DFT results

Q: What does PBE+D3(BJ) give for a neutral missing Br atom in Hf2N2ClBr (R3m, no. 160) (supercell size: 24 atoms, reference: pure elements)?
A: The energy of formation is 3.61 eV.